First-principles data

Tb₂Ni₃B₆ in #65 | DFT (r2SCAN) | maximum ρλ over the transport axes 25.4 ×10⁻¹⁶ Ω m² | degree of transport spin polarisation 9 %
CsRb₂AlS₃ in #12 | hybrid DFT (HSE06) | calculated smallest direct gap 3.86 eV | calculated band gap including spin-orbit coupling 3.86 eV